Calculated properties

## hafnium tungsten cobalt silicide HfWCo<sub>2</sub>Si<sub>2</sub> (space group Pmc2<sub>1</sub>, no. 26), (010) facet, d<sub>slab</sub> = 14.1 Å
DFT-PBE results
electronic density of states near the Fermi level (within about 0.2 eV): 0.686 states/eV per atom